First-principles data

| Crystal | Case | Functional | Shortest Cu-W distance from the solute [Å] | Bader charge of the Cu solute [e] | Voronoi volume of the Cu solute [Å³] |
|---|---|---|---|---|---|
| Cu at the bcc W Σ5 (210)[001] symmetric tilt GB | most stable site, one solute atom per 0.90 nm² | DFT (r2SCAN) | 2.47 | -0.60 | 14.3 |